r2SCAN+rVV10 gives one CH4 molecule in P2O5-SiO2 glass with an atomic ratio Si:P of 8:1 (model composition Si32P4O74) (at the saddle point of the hop through one cell's limiting aperture, centered 2.82 Å from the closest atom of the undeformed glass, nearest contact H–O 2.44 Å) (remark: the glass is a bond-switching model; bonds of the glass change; the gas only turns or shifts at the saddle; counted from a lower form of the glass; one of the path's saddles is unconfirmed, so the barrier may be too low) a highest harmonic frequency from the guest-only partial Hessian of 3190 cm-1, a 2nd highest harmonic normal-mode frequency of the gas species with the glass network fixed of 3180 cm-1, a 3rd highest guest harmonic frequency in the frozen-host approximation of 3170 cm-1, a 4th highest harmonic frequency of the guest (host atoms fixed) of 3050 cm-1, a 5th highest harmonic frequency of the guest (host atoms fixed) of 1560 cm-1 and a 6th highest harmonic frequency of the guest (host atoms fixed) of 1550 cm-1.
r2SCAN+rVV10 gives one HF molecule in amorphous Si42C10O64 cell representing H-free SiOC with 9 at.% C (solute at rest in its lowest-energy site in one amorphous cell, centred 2.61 Å from the nearest atom of the solute-free host, minimum solute–host separation r(H–O) = 1.69 Å) (remark: the glass is a bond-switching model; for the intact gas, which may also react with the glass) a highest harmonic frequency from the guest-only partial Hessian of 3580 cm-1, a 2nd highest harmonic normal-mode frequency of the gas species with the glass network fixed of 760 cm-1, a 3rd highest guest harmonic frequency in the frozen-host approximation of 630 cm-1, a 4th highest harmonic frequency of the guest (host atoms fixed) of 190 cm-1, a 5th highest harmonic frequency of the guest (host atoms fixed) of 110 cm-1 and a 6th highest harmonic frequency of the guest (host atoms fixed) of 60 cm-1.
r2SCAN+rVV10 predicts that one HF molecule in amorphous hydrogenated silicon nitride (SiN:H) with 20 atomic percent hydrogen (simulation cell Si44N62H26) (solute at rest in its lowest-energy site in one amorphous cell, centred 2.1 Å from the nearest atom of the solute-free host, minimum solute–host separation r(H–N) = 1.70 Å) (remark: the glass is a bond-switching model; for the intact gas, which may also react with the glass) has a highest harmonic frequency from the guest-only partial Hessian of 3020 cm-1, a 2nd highest harmonic normal-mode frequency of the gas species with the glass network fixed of 890 cm-1, a 3rd highest guest harmonic frequency in the frozen-host approximation of 830 cm-1, a 4th highest harmonic frequency of the guest (host atoms fixed) of 210 cm-1, a 5th highest harmonic frequency of the guest (host atoms fixed) of 120 cm-1 and a 6th highest harmonic frequency of the guest (host atoms fixed) of 80 cm-1.
r2SCAN+rVV10 predicts that one CO molecule in amorphous Si4O5N2 (at one cell's bottleneck, in a ring of 7 Si, 1 N and 6 O atoms, centred 2 Å from the nearest atom of the undisturbed glass, closest contact C to N 2.20 Å, at the transition state) (remark: a learned potential made the glass; for the intact gas, which may also react with the glass) has a highest harmonic frequency from the guest-only partial Hessian of 2070 cm-1, a 2nd highest harmonic normal-mode frequency of the gas species with the glass network fixed of 450 cm-1, a 3rd highest guest harmonic frequency in the frozen-host approximation of 370 cm-1, a 4th highest harmonic frequency of the guest (host atoms fixed) of 240 cm-1 and a 5th highest harmonic frequency of the guest (host atoms fixed) of 160 cm-1.